First-principles data

* AlN (No. 225): DFT-PBEsol a-axis lattice constant 4.048 Å, density 4.103 g/cm3, average distance from each atom to its closest neighbor 2.024 Å, average distance from Al to its 6 nearest neighbors 2.024 Å; vs observed: a = 4.045 Å (rock-salt (B1), X-ray powder diffraction); AlN (P63mc): density = 3.255 g/cm³ (ceramic, 98-99.8% purity)
* chalcopyrite CuAlS2, chlorine-for-sulfur substitution, substituted fraction x = 1/16: DFT-PBE a-axis lattice constant 5.387 Å, unit-cell parameter c 10.57 Å, average bond length at the dopant site (4 nearest neighbors) 2.951 Å, ΔV_atom/V_atom 2.072 %